DFT results

Crystal	Symmetry	Case	Theory	Remark	Result	experiment
InScO3	R-3	neutral In vacancy defect, 40-atom cell, μi = μi(pure element)	AM05	doubtful: it includes the strain energy of another functional's geometry	E_form 8.6 eV	-
MgSiO3 ilmenite	-	(0001) surface, thickness t = 13.7 Å	GGA-PBEsol	-	E_vac − E_CBM 1.0 eV	-
MoTaSe4	Cm	2D form, 2 layers thick	r²SCAN	-	D(E) averaged from about 0.2 eV below to about 0.2 eV above EF 0.542 states/eV per atom	-
ZrTa2C3	P-3m1	N substituting for C (site 2 of 4), 1 in 18	PET-OMat-S (machine-learned potential)	-	ΔE_sub -1.4 eV	-
half-Heusler SnAuY	-	(110) surface, thickness t = 11.7 Å	GGA-PBE	-	calculated energy gap 0.0 eV	-
GaAuSTe	R3m	(11-20) surface, thickness t = 8.5 Å	MS2	-	E_vac − E_CBM 4.2 eV	-
θ-Al2O3	C2/m	(100) surface, 17.4 Å film	TPSS	-	E_vac − E_CBM 2.5 eV	Al2O3 (phase not stated): electron affinity 1 eV
Na3As-type Na3Sb	-	-	r²SCAN	doubtful: it includes the strain energy of another functional's geometry	formation energy per atom -0.6 eV/atom	formation enthalpy -219.5 kJ/mol, or -0.5687 eV/atom (298 K)
CuPt-ordered In2PAs	-	(11-20) surface, thickness t = 6.3 Å	GGA-PBE	-	E_vac − E_CBM 4.5 eV	-
anatase-type ZrO2	I41/amd	(110) surface, 4.2 Å film	LDA	-	E_surf 2.0 J/m^2	ZrO2 (phase not stated): mean surface energy 0.6 J/m²
NaLiSeS	P3m1	-	GGA-PBE	-	me* 0.34 mₑ	-
Al2Ga3AsSb4	Imm2	neutral antisite Ga on the Al sublattice (next to 2 As and 2 Sb), 50-atom cell, μi = μi(pure element)	r²SCAN	-	E_form 0.2 eV	-
eta2-CuAl	-	(100) surface, thickness t = 15.9 Å	GGA-PBE	-	mean nearest-neighbor separation 2.467 Å; distance between the top and bottom atomic planes of the slab 14.55 Å; shortest interatomic contact 2.360 Å	-
Si	Ia-3	(001) surface, H-passivated thin film, t = 13.3 Å	HSE03	-	E_vac − E_CBM 4.0 eV	-
Zn4SrBa7S12	Pm	-	PET-MAD-S 1.6+D3(BJ) (machine-learned potential)	-	formation energy per atom -2.1 eV/atom	-
VAs	P63/mmc	-	GGA-PBEsol	-	D(E) averaged from about 0.4 eV below to about 0.4 eV above EF 0.718 states/eV per atom	-